{"compound": "trigonal CdZnSeTe(11-20) surface", "space_group": "P3m1, trigonal", "system": "t_film = 8.7 Å", "method": "HSE03", "calculated minimum direct energy gap [eV]": 2.124}
{"compound": "Sr2MgB2S6", "space_group": "C2/m", "system": "(100) surface, 4.8 Å film", "method": "HSE06@PBE", "calculated energy band gap [eV]": 3.02}
{"compound": "orthorhombic Mg₅Al₂Zn", "space_group": "Amm2, orthorhombic", "method": "SevenNet-l3i5 (machine-learned potential)", "K_0 [GPa]": 45}
{"compound": "rhombohedral Sc₃In₂N₅", "space_group": "R-3m, rhombohedral", "method": "SevenNet-0 (machine-learned potential)", "Hill shear modulus [GPa]": 85.89, "isotropic Young's modulus in the Voigt–Reuss–Hill (VRH) scheme [GPa]": 221.9, "c11 [GPa]": 314.1, "c12 [GPa]": 130.0, "c13 [GPa]": 106.4, "c33 [GPa]": 290.0}
{"compound": "orthorhombic SrHfRu₂Ge₂(100) surface", "space_group": "Pmn2₁, orthorhombic", "system": "t_film = 6.6 Å", "method": "PBE", "surface energy per unit area [J/m2]": 1.12}
{"compound": "hexagonal Mg₃Au(0001) surface", "space_group": "P6₃/mmc, hexagonal", "system": "t_film = 4.2 Å", "method": "revPBE+D3(BJ)", "remark": "doubtful: it includes the strain energy of another functional's geometry", "surface energy per unit area [J/m2]": 1.37}
{"compound": "B2 nickel monoaluminide(110) surface", "system": "t_film = 4.1 Å", "method": "revPBE", "mean density of states in a window of roughly ±0.2 eV centred on E_F [states/eV per atom]": 0.744}
{"compound": "trigonal Ga₂NP", "space_group": "P3m1, trigonal", "system": "neutral missing nitrogen atom (site 1 of 3), 36-atom host supercell", "method": "PBEsol", "avg. 1NN radial relaxation around the defect (+ outward, − inward) [Å]": 0.035, "greatest distance moved by any host atom [Å]": 0.303}
{"compound": "Rb3KHg2O4", "space_group": "Amm2", "method": "MACE-MPA-0 (machine-learned potential)", "Hill shear modulus [GPa]": 13.35, "isotropic Young's modulus in the Voigt–Reuss–Hill (VRH) scheme [GPa]": 34.68, "maximum phonon frequency at Γ (simulation cell) [cm⁻¹]": 615.8, "formation energy referenced to the I4/mmm phases of K₂HgO₂ and Rb₂HgO₂ [meV/atom]": 4.917, "polycrystalline Poisson's ratio ν (Hill average)": 0.299, "aggregate compressional wave velocity V_P [km/s]": 3.035}
{"compound": "trigonal In₂SeS", "space_group": "P-3m1, trigonal", "system": "isolated sheet, 2-layer-thick film", "method": "PBE+D3(BJ)", "ionization potential [eV]": 5.78}
{"compound": "HfZr2N3", "space_group": "P-3m1", "system": "neutral Hf vacancy, 24-atom cell, from the pure elements", "method": "PBEsol", "remark": "doubtful", "formation enthalpy [eV]": 3.31}
{"compound": "tantalum disilicide (TaSi₂)", "system": "film with its surfaces parallel to the (0001) planes, t ≈ 9 Å, outermost Si atoms replaced with Al", "method": "LDA", "mean density of states in a window of roughly ±0.2 eV centred on E_F [states/eV per atom]": 0.547}
{"compound": "monoclinic SnGeBi₄Se₈", "space_group": "Cm, monoclinic", "method": "HSE06", "calculated minimum direct energy gap [eV]": 0.234}
{"compound": "trigonal MgCdZnO₃", "space_group": "P3m1, trigonal", "method": "PBE", "cell length a [Å]": 3.138, "c-axis length [Å]": 7.793, "mass per unit volume [g/cm³]": 6.251, "average nearest-neighbour interatomic distance [Å]": 2.192, "minimum atomic pair distance r_min [Å]": 2.150}
{"compound": "hexagonal Ta₂AsP(11-20) surface", "space_group": "P-6m2, hexagonal", "system": "t_film = 6.6 Å", "method": "AM05", "workfunction [eV]": 4.26}
{"compound": "trigonal Ga₂BAs₃(11-20) surface", "space_group": "P3m1, trigonal", "system": "t_film = 5.8 Å", "method": "r2SCAN", "surface energy per unit area [J/m2]": 0.66}
{"compound": "tetragonal HfZrC₂(110) surface", "space_group": "P4/mmm, tetragonal", "system": "t_film = 4.6 Å", "method": "r2SCAN", "remark": "doubtful", "workfunction [eV]": 2.91}
{"compound": "Hf3SnZr4S16", "space_group": "C2/m", "method": "PET-MAD-S 1.6+D3(BJ) (machine-learned potential)", "Hill shear modulus [GPa]": 23.35, "isotropic Young's modulus in the Voigt–Reuss–Hill (VRH) scheme [GPa]": 57.74, "maximum phonon frequency at Γ (simulation cell) [cm⁻¹]": 330.9, "formation energy referenced to the P2/m phases of HfZrS₄ and SnZrS₄ [meV/atom]": 2.218, "polycrystalline Poisson's ratio ν (Hill average)": 0.236}
{"compound": "SC16 gallium arsenide(001) surface", "system": "t_film = 10.6 Å", "method": "HSE03", "ionization potential [eV]": 5.04, "measured": "GaAs (F-43m): ionisation energy = 5.68 eV ((001) face, 4x6 reconstruction, work function plus Fermi level position)"}
{"compound": "cubic HgMnO₃", "space_group": "Pm-3m, cubic", "method": "WC", "net magnetization [μ_B/atom]": 0.59}
{"compound": "monoclinic Na₄SiGeS₄O₂", "space_group": "Cm, monoclinic", "method": "SevenNet-l3i5 (machine-learned potential)", "K_0 [GPa]": 29}
{"compound": "rhombohedral GaAlO₃(0001) surface", "space_group": "R-3, rhombohedral", "system": "t_film = 4.5 Å", "method": "WC", "EA [eV]": 3.21}
{"compound": "cubic HfAl₂", "space_group": "Fd-3m, cubic", "system": "gold-on-aluminum substitution, with 25% gold", "method": "PBE", "mean density of states in a window of roughly ±0.4 eV centred on E_F [states/eV per atom]": 0.639}
{"compound": "orthorhombic CoNiGeSi", "space_group": "Pmm2, orthorhombic", "method": "WC", "calculated energy band gap [eV]": 0.00}